With r2SCAN meta-GGA, we obtain for Tl2InBr4Cl (I4mm) an energy of formation of -1.13 eV per atom.
With r2SCAN meta-GGA, we obtain for orthorhombic RuPd4NiSi3 (Amm2) an energy of formation of -0.57 eV per atom.
Calculations on orthorhombic Ca4NiAg3 (Pmm2) with DFT (PBEsol) yield an energy of formation of -0.22 eV per atom.
With DFT (PBEsol), we obtain for Sr3Ge2O7 (I4/mmm) an energy of formation of -2.47 eV per atom.
With r²SCAN+rVV10+SOC, we obtain for orthorhombic K3NbSe2Te2 (Fmm2) an energy of formation of -1.12 eV per atom.
Calculations on LiHfRhGe (F-43m) with r2SCAN meta-GGA yield an energy of formation of -0.76 eV per atom.
With r2SCAN meta-GGA, we obtain for rhombohedral ZnGeO3 (R-3c) an energy of formation of -1.72 eV per atom.
With MS-B86bl, we obtain for tetragonal Ti5Rh3 (P4/mmm) (remark: doubtful: it includes the strain energy of another functional's geometry) an energy of formation of -0.70 eV per atom.
With HSE06 hybrid DFT, we obtain for tetragonal FeAlGe (P4/nmm) an energy of formation of 0.13 eV per atom.
Calculations on orthorhombic Cs2Ag2HfSe4 (C222) with DFT (PBEsol) yield an energy of formation of -0.99 eV per atom.
Calculations on tetragonal MgSc2Ni (P4/mmm) with DFT (PBEsol) yield an energy of formation of -0.28 eV per atom.
With DFT-LDA, we obtain for rhombohedral LiSc2NbO6 (R3) an energy of formation of -3.40 eV per atom.
With SevenNet-l3i5 (machine-learned potential), we obtain for orthorhombic CuAu2Sb (Pmmm) an energy of formation of 0.17 eV per atom.
Calculations on Y2Pt3PdSn2 (P3m1) with r²SCAN+SOC yield an energy of formation of -1.03 eV per atom.
Calculations on orthorhombic Co3Si (Cmcm) with HSE06 hybrid DFT (remark: doubtful: it relaxed to a cell whose proportions differ from the given one's by over 8%) yield an energy of formation of -0.36 eV per atom.
Calculations on LuBiO2 (R-3m) with vdW-DF-C09 yield an energy of formation of -2.59 eV per atom.